Simulation summary

formula, symmetry, theory, result
BaGeTe2, C2/c, r²SCAN+rVV10, dNN(Ge–Te) 2.76 Å; dNN(Ba–Te) 3.42 Å
BiCsP2S6, P21, r²SCAN+rVV10 shifted to the HSE06 gap, long-wavelength refractive index 2.45; high-frequency relative permittivity 5.98; refractive index at 589 nm 2.61; long-wavelength birefringence 0.059; Δn at 589 nm 0.054; constringence 11
Cu2IrGa, F-43m, DFT (r2SCAN), PDOS(EF) of copper 3d orbitals per eV per atom of Cu 0.14; PDOS(EF) of iridium 5d orbitals per eV per atom of Ir 0.57; PDOS(EF) of gallium 4s orbitals per eV per atom of Ga 0.050; PDOS(EF) of gallium 4p orbitals per eV per atom of Ga 0.27
GaInTi4N2, P-6m2, DFT (r2SCAN), stiffness matrix element C11 307 GPa; stiffness matrix element C12 77.5 GPa; stiffness matrix element C13 102 GPa; stiffness matrix element C33 284 GPa; stiffness matrix element C44 116 GPa
Bi3Pt2Ca3, Cmcm, r²SCAN+rVV10, density of states at the Fermi energy 0.31 per eV per atom
ScZrIn, P63/mmc, DFT (r2SCAN), optical reflectivity R at 450 nm 44 %; optical reflectivity R at 550 nm 46 %; optical reflectivity R at 633 nm 47 %; optical reflectivity R at 650 nm 48 %
InZnPS, R3m, GW (G₀W₀@r²SCAN), calculated minimum direct band gap 1.85 eV; spectral weight of the quasiparticle peak at the VBM 0.77; quasiparticle renormalization factor Z at the CBM 0.80; calculated electronic band gap Eg with SOC included 1.82 eV; calculated minimum direct band gap with spin-orbit coupling 1.82 eV
LaAgKCl5, C2/c, r²SCAN+rVV10, electron effective mass in a direction tilted 3 degrees from the c axis 33 mₑ
SrTeO4, Pbcn, DFT (r2SCAN), stiffness matrix element C44 40.3 GPa; stiffness matrix element C55 49.6 GPa; stiffness matrix element C66 5.8 GPa
C4H6N4O3S2, P-1, r²SCAN+rVV10 shifted to the HSE06 gap, "RI at 589 nm (vibration direction 48° from b) 1.58; n (λ = 589 nm, E at 50° to a) 1.92; n at 589 nm along the indicatrix axis 36° from the crystallographic c axis 1.99"
MnCsSe2, Immm, r²SCAN+rVV10, formation enthalpy -1.06 eV per atom
K3SiH7, C2/m, DFT (r2SCAN), distance to the convex hull 57 meV/atom; cohesive energy per atom 2.35 eV per atom; density 1.57 g/cm3
CaNiSb, Pnma, DFT (r2SCAN), shear modulus μ 45.0 GPa; Young's modulus of elasticity 113 GPa; ν 0.25; density 5.93 g/cm3; bulk modulus −V(∂P/∂V) 76.2 GPa; universal anisotropy index A^U 0.18
NiAgZn2, P4/mmm, DFT (r2SCAN), volume magnetization μ0M 0.051 T; spin polarization at the Fermi level 5 %
Cu2O, P21/m, DFT (r2SCAN), stiffness matrix element C46 37.2 GPa
PdSi3P2, P1, hybrid DFT (HSE06), calculated band gap 0.35 eV
Ag6S2F, C2/m, DFT (r2SCAN), unscreened plasma frequency 2.20 eV; rms Fermi velocity ⟨v_F²⟩^(1/2) 5.12 ×10⁵ m/s; ρ·λ 56.3 ×10⁻¹⁶ Ω m²; minimum plasma energy ħω_p 0.95 eV; Drude plasma energy (maximum over directions) 2.95 eV; ρ × λ (best axis) 31.1 ×10⁻¹⁶ Ω m²
Ag2CsPS4, I222, r²SCAN+rVV10, electron DOS mass mde 0.43 mₑ; Nc at room temperature 7.1e+18 cm^-3; energy offset of the second conduction band from the first 1.18 eV; effective mass of holes 0.55 mₑ; valence band DOS mass 0.53 mₑ; NV (300 K) 9.7e+18 cm^-3
EuCuGa2, Cmcm, DFT (r2SCAN), PDOS(EF) of europium 5d orbitals per eV per atom of Eu 0.38; PDOS(EF) of europium 4f orbitals per eV per atom of Eu 0.71; PDOS(EF) of copper 3d orbitals per eV per atom of Cu 0.078; PDOS(EF) of gallium 4s orbitals per eV per atom of Ga 0.039; PDOS(EF) of gallium 4p orbitals per eV per atom of Ga 0.29
Sc3ZrSn2N2, P3m1, DFT (r2SCAN), Sn 5p PDOS per atom integrated over occupied states 2.9; normalized first moment of the occupied Sn 5p projected density of states about EF -3.04 eV; N 2p PDOS per atom integrated over occupied states 4.2; normalized first moment of the occupied N 2p projected density of states about EF -4.53 eV
RbAlTiO4, Pna21, DFT (r2SCAN), main component Vzz of the EFG tensor at Rb 4.14 ×10²¹ V/m²; electric field gradient asymmetry η at the rubidium nucleus 0.12; abs(CQ) for Rb 13.4 MHz; position of the highest-frequency peak in the rubidium NQR spectrum 6.70 MHz; main component Vzz of the EFG tensor at Al -0.42 ×10²¹ V/m²; electric field gradient asymmetry η at the aluminum nucleus 0.71
C4H9N4Sb, P-1, r²SCAN+rVV10, N 2p PDOS per atom integrated over occupied states 3.4; band center ε_2p − E_VBM of occupied N states -4.38 eV; H 1s PDOS per atom integrated over occupied states 0.6; band center ε_1s − E_VBM of occupied H states -4.48 eV
TlAgHgBr4, P21/m, r²SCAN+rVV10, mean atomic volume 29.4 Å3/atom
PuBa5S6, C2/m, r²SCAN+rVV10, magnetic moment per atom 0.00 μB/atom